Pt3SeS5, sheet; GFN1-xTB (tight binding) (remark: doubtful: the cell and its end members may not have kept one structure); energy of mixing from PtSe2 and PtS2 as such sheets -4.125 meV/atom